Simulation summary

According to HSE06, the N-decorated V_O near the interface of amorphous Al2O3 on ZnO(11-20) (0.5 Å into the amorphous Al2O3 from interface 1) (remark: one site in one model; one charge is only metastable; the glass itself may hold the carrier; the defect moves or rebonds away from this site; includes a wider rearrangement of the stack; this method missed its lab check) has a transition level above valence band of ZnO (+4/+3) of -0.24 eV.